{"formula": "GaCoHf (112̄1)", "sg": "P6̄2m", "xc": "r2SCAN meta-GGA", "remark": "on the CoGa side of (11−21), O next to Hf, H to Co and Hf", "ΔE‡_diss(H₂O*, r²SCAN) [eV]": 0.47, "r2SCAN energy of H₂O fragments coadsorbed on neighboring sites [eV]": -2.44, "r²SCAN transition state energy for dissociative chemisorption of H₂O [eV]": -0.656}
{"formula": "CaIrSn2", "sg": "Cmcm", "xc": "r2SCAN meta-GGA", "D_calc [g cm⁻³]": 8.77, "signed distance to the hull of all other phases (positive above) [meV/atom]": -47, "cohesive energy per atom [eV atom⁻¹]": 4.56, "Fermi-level density of states [per eV per atom]": 0.35}